a mean-field microkinetic model on RPBE//rev-vdW-DF2 (worse than guessing on published processes) run on thermal ALD of Mo on Mo(110) from Mo(C6H6)2, then chd, doses: 10 Pa for 2 s then 100 Pa for 10 s, with 5 s purges, chd: 1,3-cyclohexadiene (remark: this model missed its lab check; the model has no sink for the precursor's carbon, so any that stays limits growth; no growth of Mo, with solid Mo2C favoured; that may be false, as this functional puts deposition too far uphill; the precursor alone deposits more if its residues can form a compound) finished: net GPC (Mo, 300 °C) = 0.00 atoms/nm², net GPC (Mo, 400 °C) = 0.00 atoms/nm²